Computed values

## hydrogen-covered Si(001) with a (2×1) reconstruction, reaction Ga(CH3)3(g) + H* → Ga(CH3)2* + CH4(g) (exchange with a surface group; the two bonds swap partners) at a surface Ge atom next to Ge, 2.36 nm² cell
r2SCAN+rVV10 results
change in the supercell dipole moment along the outward surface normal from the pre-reaction surface to the TS: 0.28 e Å
Hirshfeld charge at the TS geometry of the Ge atom taking part in the reaction: 0.00 e
Hirshfeld charge at the TS geometry of the H atom taking part in the reaction: 0.00 e
Hirshfeld charge at the TS geometry of the Ga atom taking part in the reaction: 0.37 e
Hirshfeld charge at the TS geometry of the C atom taking part in the reaction: -0.18 e
post-step minus pre-step surface dipole moment per cell (outward positive, any released gas excluded): 0.23 e Å

## Ge(110), with one H on each top Ge atom, etch step (*Ge)(*GeH)2GeBr + HBr(g) → (*GeH)2GeBr2 + *GeH (HBr breaking the Ge-Ge back bond), 1.36 nm² cell
r2SCAN+rVV10 results
Δμz per cell (TS − initial surface, z pointing out of the surface): -0.02 e Å
charge q on the reacting Br at the TS geometry by Hirshfeld partitioning: 0.12 e
charge q on the reacting H at the TS geometry by Hirshfeld partitioning: 0.05 e
outward supercell dipole with surface-bound products minus that of the starting surface: -0.20 e Å